Calculated properties

- CuAuAgIn (#11), periodic 2/2 multilayer: DFT (PBEsol) ρ 12.12 g/cm³, ⟨d_NN⟩ 2.728 angstrom, a-axis length 4.995 angstrom, unit-cell parameter b 5.812 angstrom, length of lattice vector c 9.120 angstrom, lattice angle β of the conventional cell 90.77 deg
- aluminium telluride (Al₂Te₃) (#109): SevenNet-0 (machine-learned potential) formation energy per atom -0.5 eV atom⁻¹; vs lab value: Al2Te3 (phase not stated): formation enthalpy -0.676 eV/atom (298 K, combustion microbomb calorimetry)
- Cu₆InSn (#129), periodic 2/2 multilayer: DFT (r2SCAN) atomic volume 14 A^3/atom
- RuInSn (P4/mbm), 1 + 1 superlattice: DFT (LDA) DOS within ~0.4 eV of E_F 0.563 states/eV per atom